{"formula": "gaseous BFBr2⁺", "case": "doublet, cation of: dibromofluoroborane", "xc": "ωB97X-D3(BJ)", "zero-point energy [eV]": 0.215}
{"formula": "bare Ru(0001) substrate", "case": "ordered monolayer of the thiol C12H10S (R-SH → RS* + ½ H2, R = biphenyl-4-yl), 3.97 × 10¹⁴ molecules/cm², 2 per cell", "xc": "r2SCAN+rVV10 on rev-vdW-DF2 geometries", "remark": "not checked against measurements", "SAM formation energy per molecule vs the unfunctionalized surface and gas-phase precursor (negative if exothermic) [eV]": -3.06, "work function of the unfunctionalized surface [eV]": 5.17}
{"formula": "the gas-phase dissociation SiMe2(SMe) → SiMe(SMe) + CH3", "xc": "CCSD(T)//ωB97X-D3(BJ)", "remark": "not checked against measurements", "BDE at 0 K [eV]": 2.11}
{"formula": "amorphous SiO2 with 4.1 OH per nm²", "case": "trimethoxy(phenyl)silane adsorbed, 1.45 nm² cell", "xc": "transition-state theory on rev-vdW-DF2//r2SCAN+rVV10", "remark": "not checked against measurements; one patch of a glass that a learned potential made; the slab has a lower form", "Arrhenius activation energy Ea,des for desorption of the intact molecule, T = 250 °C [eV]": 1.27, "base-10 logarithm of the rate constant for desorption of the intact molecule in s⁻¹ at 150 °C": 4.9, "base-10 logarithm of the rate constant for desorption of the intact molecule in s⁻¹ at 250 °C": 7.8, "base-10 logarithm of the rate constant for desorption of the intact molecule in s⁻¹ at 350 °C": 9.7, "base-10 logarithm of the rate constant for desorption of the intact molecule in s⁻¹ at 450 °C": 11.1}
{"formula": "SiO2/Si0.75Ge0.25(110) strained to Si", "case": "O atom (bonded to 2 Si at 1.63 to 1.67 Å with an angle of 127°; 3.2 Å from the defect's centre; 0.9 Å into the amorphous SiO2 from the interface) at a Si dangling bond (backed by two Si and one Ge) (charge 0; spin moment 1 μB; 0.9 Å into the Si0.75Ge0.25 from the interface) in a stack", "xc": "PBEsol ΔSCF on HSE06 geometries", "remark": "atoms' shifts narrowly missed their lab check; one small model of the interface; the mean of any spin-split line", "O 1s CLS vs. mean BE inside defect-free a-SiO2 [eV]": -1.08}
{"formula": "unsupported 5-cation-layer Hf0.5Zr0.5O2 (100) slab cleaved from the centrosymmetric orthorhombic Pbcn phase", "case": "clean slab, Hf and Zr on alternating planes, indexed to a 4.9 × 5.7 × 5.2 Å bulk cell", "xc": "HSE06 on r2SCAN+rVV10 geometries", "remark": "not checked against measurements; the k-mesh can miss a band edge", "Eea relative to the bulk conduction-band edge (mean of both sides) [eV]": 2.40}
{"formula": "the gas-phase abstraction MoI4 + SiH3 → MoI3 + SiH3I", "xc": "PBE0-D3(BJ)//ωB97X-D3(BJ)", "remark": "the same calculation in ωB97M-V missed its lab check on activation energies", "ΔH‡ for the quartet channel at T = 298 K referenced to the isolated reactants [kJ/mol]": -69.7}
{"formula": "hydroxylated monoclinic ZrO2(-111), with 4.5 bridging OH per nm²", "case": "reaction [C4H9S]* + Ru(EtCp)2 → EtCp* + [C4H9S]Ru(EtCp) (Ru(EtCp)2 = bis(ethylcyclopentadienyl)ruthenium) at a full inhibitor layer of butanethiol (bound by BuSH + OH* → C4H9S* + H2O; 3.0 per nm²), 1.33 nm² cell, gas at 10 Pa", "xc": "transition-state theory on HSE06-D3(BJ)//r2SCAN+rVV10", "remark": "not checked against measurements; no saddle was found; the products lie above the transition state; with estimated vibrations", "log10(r_net / s⁻¹) per site at 150 °C, competing reactions neglected": -33.9, "log10(r_net / s⁻¹) per site at 250 °C, competing reactions neglected": -26.6, "log10(r_net / s⁻¹) per site at 350 °C, competing reactions neglected": -21.6}
{"formula": "CoCl4(OH)²⁻ (aq)", "case": "trigonal bipyramidal, quintet", "xc": "ωB97M-V/SMD//B3LYP-D4 with no outer waters", "smallest Co–Cl Wiberg bond index (WBI)": 0.26, "largest WBI among the Co–Cl bonds": 0.45, "Co–hydroxido Wiberg BO": 0.62}
{"formula": "In-Ga-Zn oxide (amorphous, 1:3:6 metal atomic ratio)", "case": "Zn atom (neighbours O at 1.91, 1.91 and 2.06 Å; nearest metal Ga at 2.88 Å; 1.98 Å from the defect) at an O vacancy (charge +1; the missing O was bonded to 1 In, 1 Ga and 2 Zn; nearest metals Ga at 1.9 Å, Zn at 2.0 Å, Zn at 2.3 Å, In at 2.8 Å and Ga at 3.5 Å)", "xc": "LAK on r2SCAN geometries", "remark": "not checked against measurements; a learned potential made the glass; the isotropic part lacks core polarization; this form is never the stable one in HSE06", "isotropic ⁶⁷Zn hyperfine coupling constant [MHz]": 143, "⁶⁷Zn hyperfine tensor eigenvalue closest to zero [MHz]": 133, "intermediate-magnitude principal value of the ⁶⁷Zn hyperfine tensor [MHz]": 137, "⁶⁷Zn hyperfine principal value (largest in magnitude) [MHz]": 159}
{"formula": "Al7BN8", "sg": "Cm, no. 8", "case": "As_B, ordered alloy, elemental reference states for all atomic chemical potentials", "xc": "r2SCAN with HSE06 band edges", "remark": "not checked against measurements", "energy of defect formation with the Fermi level at the gap centre [eV]": 2.93, "defect charge state q (EF at midgap) [e]": 2}
{"formula": "the reaction RuH2(PF3)3* → RuH2(PF3)2* + PF3* on Al-terminated RuAl(100)", "xc": "r2SCAN+rVV10//rev-vdW-DF2", "remark": "the same calculation in rev-vdW-DF2 missed its lab check", "forward barrier Ea,fwd, referenced to the adsorbed reactant [eV]": 0.42}